First-principles data

monoclinic hafnium oxide (P21/c, no. 14), complex of a C atom occupying an O lattice site and an In atom occupying a Hf lattice site, charge 0, at a 3-fold site of O, C1 symmetry
functional: RPBE at r2SCAN's lattice
bond length C-O (at the defect): 1.448 Å

amorphous InGaZnO4, O atom (bonded to 3 In and 1 Zn; 3.13 Å from the defect) at an O vacancy holding one H (charge -1; as H on metal; the missing O was bonded to 1 In, 1 Ga and 1 Zn; nearest metals In at 1.6 Å, Ga at 1.7 Å, Zn at 2.5 Å, Zn at 2.7 Å and Ga at 3.7 Å)
functional: LAK on r2SCAN geometries
remark: such values missed their lab check; a learned potential made the glass; metals trap two of the electrons, and in HSE06 such forms are almost never as stable as charge +1; the sign means little, as η is near 1
quadrupole coupling C_Q of ¹⁷O: 2.50 MHz

gas-phase dissociative electron attachment e⁻ + BMe2(OiPr) → BMe(OiPr)⁻ + CH3
functional: r2SCAN-D4//ωB97X-D3(BJ)
remark: not checked against measurements
thermochemical threshold energy at 0 K: 4.02 eV

Pt(PF3)* → Pt* + PF3* on the Si-terminated PtSi(011) surface (b < a < c)
functional: r2SCAN+rVV10//rev-vdW-DF2
remark: the same calculation in rev-vdW-DF2 missed its lab check
activation barrier from the adsorbed reactant: 1.87 eV

3C-silicon carbide (F-43m, no. 216), Ta atom occupying a C lattice site, charge +3, Ta relaxed off the site, like an interstitial beside a vacancy, no free-carrier scattering, 1e20 defects/cm³, 300 K, relaxation-time approximation
functional: PBEsol (partly with r2SCAN force constants) + T-matrix and Boltzmann transport
remark: the same calculation in r2SCAN missed its lab check on dopants that give free carriers; the defect's scattering is probably a little low; may not be converged in the phonon mesh
phonon frequency (below which 50% of the heat is carried): 1.8 THz
phonon mean free path (below which 50% of the heat is carried): 1400 nm

Si on In's site in free-standing monolayer InSe
functional: dielectric-dependent range-separated hybrid r2SCAN
remark: depends on the cell's size; such values missed their lab check
transition level above valence band (0/-1): 3.03 eV
transition level below conduction band (0/-1): 0.15 eV
transition level relative to the vacuum level (0/-1): -3.92 eV

gas-phase dissociation BH2(OiPr) → BH2 + OiPr
functional: PBE0-D3(BJ)//ωB97X-D3(BJ)
remark: not checked against measurements
bond dissociation energy at 0 K: 5.88 eV

Ag (silver) (Fm-3m, no. 225), freestanding nanowire (growth direction [110], diameter 0.48 nm), 3 atoms per repeat, 300 K, current along the wire
functional: PBEsol + non-self-consistent spin-orbit coupling on rescaled r2SCAN geometries
remark: not checked against measurements
ballistic conductance (Fermi level shifted by -0.2 eV): 2.93 G₀
ballistic conductance (Fermi level shifted by -0.1 eV): 2.99 G₀
ballistic conductance (Fermi level shifted by +0.1 eV): 3.00 G₀
ballistic conductance (Fermi level shifted by +0.2 eV): 3.00 G₀

homogeneous gas reaction in which MoF5 and Si2H6 swap ligands to yield MoHF4 and SiH3SiH2F
functional: PW6B95-D3(BJ)//ωB97X-D3(BJ) (ωB97X-V for some structures)
remark: not checked against measurements
activation enthalpy at 298 K (from separated reactants, doublet path): 36.1 kJ/mol

Ge(111), with one Cl on each top Ge atom
functional: HSE06 ΔSCF on r2SCAN+rVV10 geometries
remark: a 3p hole stands in for the 3d one
core-level Ge 3d5/2 binding energy (interior line, about 6 Å deep, from the vacuum level, calibrated to one measured line): 35.56 eV

hydroxylated α-Al2O3(0001) surface with 15.3 bridging OH groups per nm², band of the Al-O stretch of OH bonded to two Al (mixed with the motion of the slab's own bonds; 2 modes per cell) at the reacting site after the step O-H* + O-HfCl3* → (O)2HfCl2* + HCl (earlier: HfCl4 binds at O-H and loses Cl as HCl), 1.4 nm² cell
functional: rev-vdW-DF2
remark: not checked against measurements; the product may have lower forms; less sure, as it couples to atoms that were held
infrared intensity (per cell, field normal to the surface): 15 km/mol

wurtzite-structure Al0.75Sc0.25N with 4.17% of its cation sites occupied by Gd, stress-free, one quasi-random Al34Sc12Gd2N48 cell, lowest unconstrained path found for polarization reversal in 48 formula units
functional: HSE06 on r2SCAN+rVV10 geometries
remark: 4f levels left out
computed band gap (at the transition state): 3.96 eV

zinc-blende BP (F-43m), interstitial H, charge -1, no free-carrier scattering, 1e20 defects/cm³
functional: r2SCAN + T-matrix and Boltzmann transport
remark: this method missed its lab check on dopants that give free carriers
lattice thermal conductivity at 300 K (free paths limited by boundaries to 20 nm): 28.9 W/(m K)
lattice thermal conductivity at 300 K (free paths limited by boundaries to 100 nm): 71.0 W/(m K)
lattice thermal conductivity at 300 K (free paths limited by boundaries to 1000 nm): 152 W/(m K)

Al2Lu (Fd-3m, no. 227), complex of one Al atom on an Lu site and one Lu vacancy
functional: DFT-PBEsol
remark: the same calculation in r2SCAN missed its lab check on diffusion in compounds
effective formation energy (stoichiometric crystal at 300 °C): 3.59 eV

Al3Zr (zirconium trialuminide) (I4/mmm, no. 139), Ti atom occupying an Al lattice site, the 4d Al site, D023 structure
functional: RPBE + defect scattering theory
remark: not checked against measurements
residual resistivity in the dilute limit (averaged over directions): 40.9 μΩ cm per at.%

sinoite (disilicon dinitride oxide), complex of a F atom occupying an O lattice site and interstitial H, charge -2, C1 symmetry, atom: the defect's H, with 1 Si as neighbours
functional: DFT (r2SCAN)
remark: the structure may be metastable in r2SCAN
single-atom (Einstein) wavenumber (stiffest axis, with all other atoms held): 1769 cm-1
single-atom (Einstein) wavenumber (middle axis, with all other atoms held): 1106 cm-1
single-atom (Einstein) wavenumber (softest axis, with all other atoms held): 955 cm-1